Computed values

Task: estimate the HISS result for GaInSSe2 (Cc, #9).
Answer: calculated E_gap 2.52 eV

Task: estimate the B1WC result for AlGaInN3 (P3m1, #156) ((11-20) plane strained biaxially by -3%).
Answer: calculated E_gap 2.02 eV

Task: estimate the HSE06 hybrid DFT result for Sc2InGaN4 (Amm2).
Answer: calculated E_gap 2.63 eV

Q: What does HSE06 hybrid DFT give for Pb3Se2Sn2Te3 (R3m, #160) (-2.4% [1-100] uniaxial strain)?
A: The calculated E_gap is 0.27 eV.